{"formula": "Pb3MoO6", "sg": "P21/m", "xc": "HSE06", "calculated band-gap energy [eV]": 3.54}
{"formula": "platinum disulfide", "sg": "#186", "measured": "PtS2 (P-3m1): band gap = 0.95 eV (layer-type structure)", "xc": "HSE06", "calculated band-gap energy [eV]": 1.56}
{"formula": "SrHg3Ti4O12", "sg": "#204", "xc": "DD-r2SCANH with spin-orbit coupling", "calculated band-gap energy [eV]": 3.03}
{"formula": "Pb4Sn2Sb2O13", "sg": "#20", "xc": "HSE06", "calculated band-gap energy [eV]": 2.41}
{"formula": "HgCdSe2", "sg": "P-4m2", "xc": "HSE06", "calculated band-gap energy [eV]": 0.63}
{"formula": "La3Sb5Te12", "sg": "#160", "xc": "HSE06", "calculated band-gap energy [eV]": 0.65}
{"formula": "Sc2WB6", "sg": "#191", "xc": "r²SCAN", "calculated band-gap energy [eV]": 0.00}
{"formula": "LaBi2Te4I", "sg": "#160", "xc": "optB86b-vdW", "calculated band-gap energy [eV]": 0.99}
{"formula": "Cs2SrCdBiAs", "sg": "#26", "xc": "PBE0", "calculated band-gap energy [eV]": 1.23}
{"formula": "cubic zinc sulfide", "measured": "band gap = 3.6 eV (sphalerite, at Γ)", "xc": "DD-r2SCANH with spin-orbit coupling", "calculated band-gap energy [eV]": 3.97}
{"formula": "LaAgSn2(P2S6)2", "sg": "#1", "xc": "r²SCAN", "calculated band-gap energy [eV]": 2.21}
{"formula": "CaTaSbO6", "sg": "#149", "xc": "HSE06", "calculated band-gap energy [eV]": 4.80}
{"formula": "rock salt germanium selenide", "measured": "GeSe (Pnma): band gap = 1.08 eV (indirect)", "xc": "HSEsol", "calculated band-gap energy [eV]": 0.00}
{"formula": "WOI4", "sg": "I4/m", "xc": "HSE06", "remark": "without spin-orbit coupling", "calculated band-gap energy [eV]": 0.14}
{"formula": "rutile MnF2", "sg": "P42/mnm", "measured": "band gap = 9.0 eV (rutile)", "xc": "HSE06", "calculated band-gap energy [eV]": 4.83}
{"formula": "silicon carbide", "sg": "#62", "measured": "SiC (4H, P63mc): band gap = 3.26 eV (below 5 K)", "xc": "HSE06", "calculated band-gap energy [eV]": 3.31}
{"formula": "InAsS4", "sg": "I-4", "xc": "r2SCAN+rVV10", "calculated band-gap energy [eV]": 2.13}
{"formula": "LuTaN2", "sg": "#194", "xc": "r²SCAN", "calculated band-gap energy [eV]": 0.00}
{"formula": "K2ThCl6", "sg": "C2/c", "xc": "r2SCAN+rVV10", "calculated band-gap energy [eV]": 4.25}
{"formula": "alpha-quartz silica", "measured": "band gap = 9.0 eV (quartz, approximate)", "xc": "HSE06", "calculated band-gap energy [eV]": 7.78}
{"formula": "TiSn3Ge4O16", "sg": "P2", "xc": "HSE06", "calculated band-gap energy [eV]": 4.09}
{"formula": "Ba3SiO5", "sg": "Pa-3", "xc": "r2SCAN0", "calculated band-gap energy [eV]": 5.66}
{"formula": "Y4C2F", "sg": "#74", "xc": "r²SCAN", "calculated band-gap energy [eV]": 0.00}
{"formula": "normal spinel magnesium aluminate", "xc": "HSE06", "calculated band-gap energy [eV]": 7.21}